Computed values

compound & symmetry & system & functional & result \\
\hline
Se$_4$V$_2$Zr & Cm, monoclinic & - & MACE-MPA-0 (machine-learned potential) & lowest optical phonon at the zone centre (negative if imaginary) 79.02 cm⁻¹ \\
Cl$_4$Li$_2$Mn & I$\bar{4}$2m, tetragonal & - & PBEsol & lowest optical phonon at the zone centre (negative if imaginary) 74.81 cm⁻¹ \\
CO$_2$ & Pbcn, orthorhombic & - & optB86b-vdW & lowest optical phonon at the zone centre (negative if imaginary) -33.14 cm⁻¹ \\
Ir$_3$Rh$_5$ & P4/mmm, tetragonal & - & SevenNet-l3i5 (machine-learned potential) & lowest optical phonon at the zone centre (negative if imaginary) 54.03 cm⁻¹ \\
Ag$_2$Au$_5$ & R$\bar{3}$m, rhombohedral & - & PBEsol & lowest optical phonon at the zone centre (negative if imaginary) 24.37 cm⁻¹ \\
Hf2PtNiSi2 & R3m & - & PET-OMat-S (machine-learned potential) & lowest optical phonon at the zone centre (negative if imaginary) 90.11 cm⁻¹ \\
β-InSe & - & at 1 GPa & HSE06+D3 & lowest optical phonon at the zone centre (negative if imaginary) 13.44 cm⁻¹ \\
K$_3$NbO$_8$ & I$\bar{4}$2m, tetragonal & - & PBEsol & lowest optical phonon at the zone centre (negative if imaginary) 26.97 cm⁻¹; mean electronic relative permittivity 2.810; long-wavelength refractive index (mean over directions) 1.676; birefringence (extraordinary less ordinary index) -0.004 \\